Simulation summary

## alpha-quartz silicon(IV) oxide, Ge-on-Si substitution complexed with a Ge-on-Si substitution (Ge_Si–Ge_Si), charge -1, spin 1/2, about C1 symmetry, nucleus: O with 2 Ge at 1.72 to 1.92 Å, 1.92 Å from the atom with the most spin
DD-PBE0 on HSE06 geometries results
remark: this charge is never the stable one
isotropic ¹⁷O hyperfine coupling a: -141 MHz
axial ¹⁷O hyperfine coupling b (A∥ = a + 2b): -43.8 MHz
net spin on the atom (in its Voronoi cell): 0.253 electrons

## α-aluminum(III) oxide, N-on-O substitution (N_O), charge 0, spin 1/2, about C2 symmetry, nucleus: O with 4 Al at 1.85 to 1.98 Å, 2.73 Å from the atom with the most spin, mean of 2 alike
hybrid DFT (HSE06) results
isotropic ¹⁷O hyperfine coupling a: -2.07 MHz
axial ¹⁷O hyperfine coupling b (A∥ = a + 2b): -2.30 MHz
quadrupole coupling eQVzz/h of ¹⁷O: 2.49 MHz
field-gradient asymmetry η: 0.45
net spin on the atom (in its Voronoi cell): 0.011 electrons
net p spin on the atom (in its PAW sphere): 0.009 electrons

## m-hafnium(IV) oxide, Cu-on-Hf substitution (Cu_Hf), charge -1, spin 1, about C1 symmetry, nucleus: O with 1 Cu at 1.95 Å and 2 Hf at 2.05 to 2.06 Å, 1.95 Å from the atom with the most spin
r²SCAN on HSE06 geometries results
remark: the ground state is unsure; in a test radical the isotropic part was over 25% off the all-electron value
isotropic ¹⁷O hyperfine coupling a: -34.2 MHz
axial ¹⁷O hyperfine coupling b (A∥ = a + 2b): -22.5 MHz